compound, space group, functional, volume [Å3/atom]
tetragonal TaWB, P4/mbm, BLYP, 13.5